compound; case; theory; remark; optical dielectric constant along the a axis; b-axis optical permittivity; ε_∞ along c
rutile TiO2 with 2 Ga for Ti and 1 O vacancy in 8 formula units; lowest arrangement found, (110) film clamped to the lattice of IrO2, space group P1, the ideal rutile cell's axes a ≤ b; DFT-PBEsol; "the same calculation in PBEsol on the r2SCAN+rVV10 structure missed its lab check; for one orientation of the dopants"; 5.98; 6.23; 6.92
Ca-substituted Ruddlesden-Popper Sr3Ti2O7 (1 Ca on Sr sites per 2 f.u.); stress-free, space group P1, the ideal Ruddlesden-Popper cell's axes a ≤ b; DFT (LDA); the same calculation in PBEsol on the r2SCAN+rVV10 structure missed its lab check; 5.54; 5.56; 5.29